Ga4AlP4As (Imm2), (100) surface, 7.8 Å film | PBEsol | mean nearest-neighbor separation: 2.343 Å | extent of the slab's atomic coordinates along the surface normal: 6.462 Å | minimum distance between any two atoms: 2.317 Å
rhombohedral Bi3Se4 (R-3m, No. 166), 2D slab, number of layers: 2 | PBE+D3(BJ) | mean nearest-neighbor separation: 2.906 Å | z_max − z_min of the atomic positions: 22.51 Å | average spacing between neighboring layers: 12.50 Å
tetragonal RuCePO (P4/nmm, No. 129), (100) surface plane, film thickness 4.0 Å | PBEsol | mean nearest-neighbor separation: 2.216 Å | extent of the slab's atomic coordinates along the surface normal: 2.503 Å | minimum distance between any two atoms: 2.205 Å
AlN, slab cut parallel to the (110) plane, thickness ≈ 11 Å, Sc substituted for the outermost Al | PBEsol | mean nearest-neighbor separation: 1.904 Å | z_max − z_min of the atomic positions: 9.658 Å | distance from a substituted site to the nearest host atom in the film: 1.980 Å
monoclinic Ta3ZrC4 (P2_1/m, No. 11), (010) surface plane, film thickness 4.8 Å | PBE | mean nearest-neighbor separation: 2.179 Å | extent of the slab's atomic coordinates along the surface normal: 3.267 Å | minimum distance between any two atoms: 2.113 Å
ZrPtSi (Pnma), (001) surface, 3.8 Å film | PBE | mean nearest-neighbor separation: 2.487 Å | extent of the slab's atomic coordinates along the surface normal: 2.218 Å | minimum distance between any two atoms: 2.351 Å
ilmenite-type LiNbO3 (R-3), (0001) surface, 4.7 Å film | PBEsol | mean nearest-neighbor separation: 1.897 Å | extent of the slab's atomic coordinates along the surface normal: 3.095 Å | minimum distance between any two atoms: 1.890 Å
rhombohedral Fe2MoHfSb2 (R3m, No. 160), (11-20) surface plane, film thickness 8.4 Å | PBEsol (remark: doubtful) | mean nearest-neighbor separation: 2.428 Å | extent of the slab's atomic coordinates along the surface normal: 6.703 Å | minimum distance between any two atoms: 2.274 Å
trigonal Hf2ScC3 (P-3m1, No. 164), (10-10) surface plane, film thickness 8.5 Å | PBEsol | mean nearest-neighbor separation: 2.173 Å | extent of the slab's atomic coordinates along the surface normal: 7.138 Å | minimum distance between any two atoms: 2.104 Å
CaNi2Si2 (I4/mmm), (100) surface, 3.9 Å film | PBEsol | mean nearest-neighbor separation: 2.354 Å | extent of the slab's atomic coordinates along the surface normal: 2.267 Å | minimum distance between any two atoms: 2.249 Å
CuPt-ordered Ga0.5Al0.5As, (11-20) surface plane, film thickness 12.0 Å | PBEsol | mean nearest-neighbor separation: 2.448 Å | extent of the slab's atomic coordinates along the surface normal: 10.55 Å | minimum distance between any two atoms: 2.429 Å
CdI2-type MgI2 (P-3m1), sheet, 3 layers | r2SCAN+D3(BJ) | mean nearest-neighbor separation: 2.922 Å | z_max − z_min of the atomic positions: 17.11 Å | average spacing between neighboring layers: 6.886 Å
rhombohedral BiNaSSe (R3m, No. 160), (11-20) surface plane, film thickness 6.1 Å | PBEsol | mean nearest-neighbor separation: 2.691 Å | extent of the slab's atomic coordinates along the surface normal: 4.152 Å | minimum distance between any two atoms: 2.479 Å
ordered Mg0.25Cd0.75, slab cut parallel to the (0001) plane, thickness ≈ 10 Å, Li substituted for the outermost Mg | PBEsol | mean nearest-neighbor separation: 3.056 Å | z_max − z_min of the atomic positions: 7.644 Å | distance from a substituted site to the nearest host atom in the film: 3.055 Å
monoclinic SnCuAg2 (P2_1/m, No. 11), (010) surface plane, film thickness 7.0 Å | PBE | mean nearest-neighbor separation: 2.783 Å | extent of the slab's atomic coordinates along the surface normal: 5.033 Å | minimum distance between any two atoms: 2.687 Å
trigonal Te, (0001) surface plane, film thickness 11.9 Å | LDA | mean nearest-neighbor separation: 3.039 Å | extent of the slab's atomic coordinates along the surface normal: 9.467 Å | minimum distance between any two atoms: 3.037 Å
monoclinic InTe (C2/m, No. 12), (110) surface plane, film thickness 8.3 Å | PBEsol | mean nearest-neighbor separation: 2.903 Å | extent of the slab's atomic coordinates along the surface normal: 7.519 Å | minimum distance between any two atoms: 2.887 Å
Zn5SSe3Te (Imm2), (010) surface, 8.0 Å film | PBEsol | mean nearest-neighbor separation: 2.385 Å | extent of the slab's atomic coordinates along the surface normal: 6.911 Å | minimum distance between any two atoms: 2.261 Å
hexagonal PbAgY (P-62m, No. 189), (10-10) surface plane, film thickness 19.6 Å | PBE | mean nearest-neighbor separation: 2.998 Å | extent of the slab's atomic coordinates along the surface normal: 18.11 Å | minimum distance between any two atoms: 2.856 Å
hexagonal BN (P-6m2, No. 187), 2D slab, number of layers: 4 | rev-vdW-DF2 | mean nearest-neighbor separation: 1.450 Å | z_max − z_min of the atomic positions: 9.846 Å | average spacing between neighboring layers: 3.282 Å
cubic GaAg2Li (Fm-3m, No. 225), (110) surface plane, film thickness 8.8 Å | PBEsol | mean nearest-neighbor separation: 2.676 Å | extent of the slab's atomic coordinates along the surface normal: 7.160 Å | minimum distance between any two atoms: 2.644 Å
monoclinic VF4 (P2_1/c, No. 14), 2D slab, 1L nanosheet | r2SCAN+D3(BJ) | mean nearest-neighbor separation: 1.813 Å | z_max − z_min of the atomic positions: 3.227 Å | a-axis length: 4.915 Å | b: 5.326 Å
L1₁-ordered CuPt, (10-10) surface plane, film thickness 5.5 Å | PBE | mean nearest-neighbor separation: 2.597 Å | extent of the slab's atomic coordinates along the surface normal: 4.581 Å | minimum distance between any two atoms: 2.552 Å
cubic RuMo (Pm-3m, No. 221), (110) surface plane, film thickness 8.8 Å | PBE (remark: doubtful: the cells may differ in a second way, such as a distortion that only some of them made, so their differences needn't come from the stated change) | mean nearest-neighbor separation: 2.692 Å | extent of the slab's atomic coordinates along the surface normal: 7.377 Å | minimum distance between any two atoms: 2.689 Å